Computed values

PBEsol predicts that tin at the zirconium position (site 1 of 2) in trigonal Zr₂Hf₃Se₆Te₄ in P3m1, No. 156 (1 in every 6 substituted) (remark: doubtful: it includes the strain energy of another functional's geometry) has a ΔE_sub of 3.28 eV.